DFT results

LiY2Cu2 [P4/mbm, No. 127], under 4 GPa pressure; AM05 (remark: doubtful); density of states within about 0.2 eV of the Fermi level 0.796 states/eV per atom
La4Ag3Au [P4/mmm], at 2 GPa; HSE06; density of states within about 0.2 eV of the Fermi level 0.598 states/eV per atom
3R-tantalum carbosulfide, ε_biax = +1% in the (0001) plane; r²SCAN+D3(BJ); density of states within about 0.2 eV of the Fermi level 0.265 states/eV per atom; energy relative to the unstrained cell 3.408 meV/atom; mean in-plane stress, positive in tension 3.421 GPa
FeNi2 [P-3m1, No. 164]; r2SCAN; density of states within about 0.2 eV of the Fermi level 0.762 states/eV per atom; mean Fermi velocity 4.154 10⁵ m/s; spin polarisation near the Fermi level -65.20 %; largest spin moment on one atom 2.994 μB
Co2NiAl [Fm-3m], -0.8% uniaxial strain along [111]; SCAN; density of states within about 0.2 eV of the Fermi level 0.314 states/eV per atom; mean Fermi velocity 5.193 10⁵ m/s; spin polarisation near the Fermi level 24.60 %; largest spin moment on one atom 1.240 μB
Fe2Ga2S5 [P-3m1, No. 164]; rVV10 (remark: not the ground state); density of states within about 0.2 eV of the Fermi level 0.841 states/eV per atom; spin polarisation near the Fermi level -63.13 %; largest spin moment on one atom 3.206 μB
Fe4CoIn2 [R-3m, No. 166], +1.5% [0001] uniaxial strain; SCAN+rVV10; density of states within about 0.2 eV of the Fermi level 0.593 states/eV per atom; spin polarisation near the Fermi level -39.58 %; largest spin moment on one atom 2.692 μB
Ba2Cu4Zn3Ga [P-4m2]; LDA; density of states within about 0.2 eV of the Fermi level 0.469 states/eV per atom
MgMnCoPt [F-43m]; r2SCAN; density of states within about 0.2 eV of the Fermi level 0.788 states/eV per atom; mean Fermi velocity 2.841 10⁵ m/s; spin polarisation near the Fermi level -56.44 %; shear modulus (Hill average) 57.02 GPa; Young's modulus (Hill average) 146.3 GPa; elastic constant C11 150.9 GPa
Rb2Sc2Bi2S [I4/mmm, No. 139]; PBEsol+SOC; density of states within about 0.2 eV of the Fermi level 0.187 states/eV per atom
Fe2Co3Ga [C2/m, No. 12]; r2SCAN; density of states within about 0.2 eV of the Fermi level 0.460 states/eV per atom; spin polarisation near the Fermi level -39.76 %; largest spin moment on one atom 2.804 μB
MoRuCu [I4mm, No. 107]; HSE06; density of states within about 0.2 eV of the Fermi level 0.595 states/eV per atom; mean Fermi velocity 3.726 10⁵ m/s
BaYMn4P4 [P4/mmm, No. 123], under 6 GPa pressure; PBEsol+SOC; density of states within about 0.2 eV of the Fermi level 0.733 states/eV per atom; largest spin moment on one atom 1.310 μB; largest orbital moment on one atom, in size 0.013 μB
Au2In2Sb [P3m1, No. 156], under 3 GPa pressure; BEEF-vdW; density of states within about 0.2 eV of the Fermi level 0.418 states/eV per atom
Cu4ReTe3Se [Cm, No. 8], at the lattice parameters of Cu4MnTe3Se; PBEsol; density of states within about 0.2 eV of the Fermi level 0.926 states/eV per atom; spin polarisation near the Fermi level 0.97 %; largest spin moment on one atom 0.422 μB
Ta2SnS2Se4 [P3m1, No. 156]; r²SCAN+D3(BJ); density of states within about 0.2 eV of the Fermi level 0.527 states/eV per atom